Simulation summary

Crystal  Method  Remark  Reaction energy at infinite separation of the adsorbed species [eV]
H-transfer step from adsorbed CH3C(CH)OH to the Ru(10-15) surface, CH3C(CH)OH* → CH3C(CH)O* + H*  rev-vdW-DF2  not checked against measurements  -0.67